AlN, defect pair of a substitutional germanium impurity at the aluminum site and a nitrogen vacancy (Ge_Al–V_N), M_tot = 0 μ_B at q = +2, M_tot = 1 μ_B at q = +1; HSE; transition level ε(2+/1+) measured from the VBM: 3.01 eV; transition level ε(2+/1+) measured down from the CBM: 2.58 eV
rhombohedral LaAlO3 [R-3c], Hf on Al's site next to Sr on La's site, in its lowest form at each charge; HSE (remark: not checked against measurements); transition level ε(2+/1+) measured from the VBM: 0.04 eV
Se-site NH3 substitutional in a freestanding trigonal-prismatic (2H) WSe2 monolayer; rev-vdW-DF2 (remark: such values missed their lab check); transition level ε(2+/1+) measured from the VBM: 0.05 eV; transition level ε(2+/1+) measured down from the CBM: 1.55 eV; vacuum-referenced (+2/+1) charge transition level: -5.27 eV
luzonite Ga3AlAs4 [P-43m], interstitial Ta, an ordered alloy; DD-RSH-CAM (remark: a lower state may be missing; spin-orbit coupling matters here, and is left out; less sure for a partly filled d or f shell; this method missed its lab check); transition level ε(2+/1+) measured from the VBM: 0.95 eV; transition level ε(2+/1+) measured down from the CBM: 0.94 eV; transition level ε(1+/0) measured from the VBM: 1.33 eV; transition level ε(1+/0) measured down from the CBM: 0.56 eV; transition level ε(0/1-) measured from the VBM: 1.75 eV; transition level ε(0/1-) measured down from the CBM: 0.14 eV
ordered In0.5Al0.5P [P-4m2], substitutional nitrogen impurity at the phosphorus site (N_P); HSE (remark: a charge may not be stable); transition level ε(0/1-) measured from the VBM: 2.23 eV; transition level ε(0/1-) measured down from the CBM: 0.04 eV
OZn, defect pair of a substitutional silver impurity at the zinc site and a substitutional sulfur impurity at the oxygen site (Ag_Zn–S_O), global-minimum configuration found for each charge state; r²SCAN (remark: its two charges lie on unlike sites or axes; one charge would lose its carrier to a band; not checked against measurements); transition level ε(3+/0) measured from the VBM: -0.28 eV; dε(+3/0)/dP, referenced to the VBM: -24 meV/GPa; d[EC − ε(+3/0)]/dP: 34 meV/GPa
low quartz (O2Si), defect pair of a substitutional hafnium impurity at the silicon site and an oxygen self-interstitial (Hf_Si–O_i), global-minimum configuration found for each charge state; r²SCAN (remark: not checked against measurements); transition level ε(0/1-) measured from the VBM: 2.53 eV; dε(0/-1)/dP, referenced to the VBM: 20 meV/GPa; d[EC − ε(0/-1)]/dP: 73 meV/GPa
Cu2O [Pn-3m], defect pair of a substitutional nitrogen impurity at the oxygen site and a substitutional nitrogen impurity at the oxygen site (N_O–N_O), global-minimum configuration found for each charge state; r²SCAN (remark: the spin is unsure; one charge would lose its carrier to a band; not checked against measurements); transition level ε(1+/0) measured from the VBM: -0.17 eV; dε(+1/0)/dP, referenced to the VBM: 0 meV/GPa; d[EC − ε(+1/0)]/dP: 18 meV/GPa
4H-CSi, defect pair of a substitutional titanium impurity at the silicon site and hydrogen at an interstitial site (Ti_Si–H_i), at the k site of Si, total magnetic moment 0 μ_B for q = +1 and 1 μ_B for q = 0; HISS (remark: one charge is never the lowest (negative U); this method missed its lab check); transition level ε(1+/0) measured from the VBM: 2.20 eV; transition level ε(1+/0) measured down from the CBM: 1.48 eV
S-site Sb in free-standing GaS single layer; dielectric-dependent range-separated hybrid r2SCAN (remark: such values missed their lab check); transition level ε(1+/0) measured from the VBM: 0.71 eV; transition level ε(1+/0) measured down from the CBM: 3.58 eV; vacuum-referenced (+1/0) charge transition level: -6.63 eV; transition level ε(0/1-) measured from the VBM: 1.81 eV; transition level ε(0/1-) measured down from the CBM: 2.48 eV; vacuum-referenced (0/-1) charge transition level: -5.53 eV
Zn2SnO4 [P4122], Mo on Zn's site, on the 4a site with 6 O neighbours at a mean 2.13 Å; G0W0@r2SCAN + r2SCAN relaxation energies (remark: a lower state may be missing; less sure for a partly filled d or f shell; an unsure finite-size correction; the host's gap may be too narrow; not converged with the cell's size; not checked against measurements); transition level ε(4+/3+) measured from the VBM: 0.82 eV
bixbyite In2O3 [Ia-3], defect pair of a substitutional magnesium impurity at the indium site and an indium vacancy (Mg_In–V_In), global-minimum configuration found for each charge state; DD-r2SCAN (remark: the pair may not be bound; its two charges lie on unlike sites or axes; not checked against measurements); transition level ε(1-/3-) measured from the VBM: 2.91 eV; dε(-1/-3)/dP, referenced to the VBM: 21 meV/GPa; d[EC − ε(-1/-3)]/dP: 14 meV/GPa
Al3N4Y [Cm], substitutional platinum impurity at the aluminum site (Pt_Al), atomically ordered alloy, substitution at the 2a Wyckoff site, 4 neighbouring N atoms, average site–N distance 1.95 Å; G0W0@r2SCAN + r2SCAN relaxation energies (remark: spin-orbit coupling matters here, and is left out; less sure for a partly filled d or f shell; an unsure finite-size correction; the host's gap may be too narrow; not converged with the cell's size; not checked against measurements); transition level ε(3+/2+) measured from the VBM: 0.55 eV
rhombohedral BaO3Ti [R3m], ruthenium at an interstitial site (Ru_i); HSE (remark: not converged with the cell's size; a lower state may be missing; less sure for a partly filled d or f shell; a charge may not be stable; an unsure finite-size correction; the carriers may be the host's own; the host's gap is unsure; this method missed its lab check); transition level ε(6+/5+) measured from the VBM: 0.05 eV; transition level ε(6+/5+) measured down from the CBM: 4.11 eV
GaN, defect pair of a substitutional zinc impurity at the gallium site and a gallium vacancy (Zn_Ga–V_Ga), M_tot = 1 μ_B at q = +1, M_tot = 0 μ_B at q = 0; r²SCAN (remark: the same atoms are lower as another defect; this method missed its lab check); transition level ε(1+/0) measured from the VBM: 0.63 eV; transition level ε(1+/0) measured down from the CBM: 1.73 eV
one additional La atom in a densified amorphous SiO2 network, average of the lowest-energy sites of the cells; r²SCAN (remark: not checked against measurements; the glass is a bond-switching model); transition level ε(3+/1+) measured from the VBM: 2.63 eV; transition level ε(1+/0) measured from the VBM: 5.08 eV
wurtzite BeO, substitutional rhenium impurity at the beryllium site (Re_Be); G0W0@r2SCAN + r2SCAN relaxation energies (remark: spin-orbit coupling matters here, and is left out; less sure for a partly filled d or f shell; the host's gap may be too narrow; not converged with the cell's size; not checked against measurements); transition level ε(1+/0) measured from the VBM: 6.09 eV
O_i in a-Ga-Zn-O (Ga:Zn = 1:2), averaged over sites; r²SCAN (remark: a learned potential made the glass; not checked against measurements, and a related check on crystals missed); transition level ε(0/2-) measured from the VBM: 0.43 eV
GaP, substitutional nickel impurity at the gallium site (Ni_Ga), global-minimum configuration found for each charge state; HSE (remark: not checked against measurements); transition level ε(1-/2-) measured from the VBM: 1.64 eV; dε(-1/-2)/dP, referenced to the VBM: -9 meV/GPa; d[EC − ε(-1/-2)]/dP: -11 meV/GPa [measured: GaP (F-43m): defect level above the valence band = 1.55 eV (for Ni, double acceptor (-/=))]
ZrSiO4 [I41/amd], S on O's site; r2SCAN with HSE06 band edges (remark: an unsure finite-size correction; the host's gap may be too narrow); transition level ε(4+/2+) measured from the VBM: 1.35 eV; transition level ε(4+/2+) measured down from the CBM: 5.09 eV
m-O2Zr, substitutional yttrium impurity at the zirconium site (Y_Zr); HSE (remark: the host's gap may be too narrow; not checked against measurements); transition level ε(1+/1-) measured from the VBM: 0.91 eV; transition level ε(1+/1-) measured down from the CBM: 4.38 eV
zinc-blende GaAs [F-43m], Ga on As's site next to interstitial H, net spin 1 μB at charge 0 and 0 μB at charge -1; HISS (remark: this method missed its lab check); transition level ε(0/1-) measured from the VBM: 0.58 eV; transition level ε(0/1-) measured down from the CBM: 1.14 eV
cubic O3Sc2, substitutional nitrogen impurity at the oxygen site (N_O), M_tot = 0 μ_B at q = +1, M_tot = 1 μ_B at q = 0; HSE; transition level ε(1+/0) measured from the VBM: 1.88 eV; transition level ε(1+/0) measured down from the CBM: 3.83 eV
cubic O3Y2, defect pair of a substitutional zirconium impurity at the yttrium site and an oxygen vacancy (Zr_Y–V_O), global-minimum configuration found for each charge state; HSEsol (remark: not checked against measurements); transition level ε(1+/0) measured from the VBM: 5.01 eV; dε(+1/0)/dP, referenced to the VBM: 15 meV/GPa; d[EC − ε(+1/0)]/dP: 12 meV/GPa
C [Fd-3m], Be on C's site next to interstitial H, in its lowest form at each charge; r²SCAN; transition level ε(0/1-) measured from the VBM: 0.45 eV; dε(0/-1)/dP, referenced to the VBM: -2 meV/GPa; d[EC − ε(0/-1)]/dP: 7 meV/GPa
ordered Ga0.75Al0.25P [P-43m], carbon at an interstitial site (C_i), ordered phase of the alloy; r2SCAN with HSE06 band edges (remark: a lower state may be missing); transition level ε(1+/0) measured from the VBM: 0.68 eV; transition level ε(1+/0) measured down from the CBM: 1.61 eV; transition level ε(0/1-) measured from the VBM: 1.45 eV; transition level ε(0/1-) measured down from the CBM: 0.84 eV
ordered Mg0.25Zn0.75Se [P-43m], substitutional germanium impurity at the magnesium site (Ge_Mg), ordered phase of the alloy; G0W0@r2SCAN + r2SCAN relaxation energies (remark: the host's gap may be too narrow; not converged with the cell's size; not checked against measurements); transition level ε(2+/1+) measured from the VBM: 1.54 eV; transition level ε(1+/0) measured from the VBM: 1.71 eV
an adatom of Sn on free-standing monolayer 1T-HfS2; HSE (remark: such values missed their lab check); transition level ε(2+/1+) measured from the VBM: 1.49 eV; transition level ε(2+/1+) measured down from the CBM: 0.69 eV; vacuum-referenced (+2/+1) charge transition level: -5.57 eV; transition level ε(1+/0) measured from the VBM: 1.85 eV; transition level ε(1+/0) measured down from the CBM: 0.33 eV; vacuum-referenced (+1/0) charge transition level: -5.21 eV
CH on Se's site in free-standing monolayer GaSe; r2SCAN+rVV10 (remark: such values missed their lab check); transition level ε(1+/0) measured from the VBM: -0.14 eV; transition level ε(1+/0) measured down from the CBM: 2.73 eV; vacuum-referenced (+1/0) charge transition level: -6.22 eV; transition level ε(0/1-) measured from the VBM: 0.55 eV; transition level ε(0/1-) measured down from the CBM: 2.04 eV; vacuum-referenced (0/-1) charge transition level: -5.53 eV
zinc-blende ZnS [F-43m], Ru on Zn's site; HSE (remark: less sure for a partly filled d or f shell; the host's gap may be too narrow); transition level ε(2+/1+) measured from the VBM: 0.51 eV; transition level ε(2+/1+) measured down from the CBM: 2.87 eV; transition level ε(1+/0) measured from the VBM: 1.31 eV; transition level ε(1+/0) measured down from the CBM: 2.07 eV; transition level ε(0/1-) measured from the VBM: 2.15 eV; transition level ε(0/1-) measured down from the CBM: 1.22 eV
ordered Ga0.5Al0.5Sb [P-4m2], nitrogen at an interstitial site (N_i), ordered phase of the alloy; HSE (remark: a lower state may be missing; spin-orbit coupling matters here, and is left out; this method missed its lab check); transition level ε(0/1-) measured from the VBM: 0.57 eV; transition level ε(0/1-) measured down from the CBM: 0.52 eV
Zn4SeS3 [P-43m], As on Zn's site, an ordered alloy; DD-RSH-CAM (remark: a charge may not be stable); transition level ε(3+/2+) measured from the VBM: 0.52 eV; transition level ε(3+/2+) measured down from the CBM: 3.19 eV; transition level ε(2+/1+) measured from the VBM: 0.69 eV; transition level ε(2+/1+) measured down from the CBM: 3.02 eV; transition level ε(1-/2-) measured from the VBM: 3.62 eV; transition level ε(1-/2-) measured down from the CBM: 0.08 eV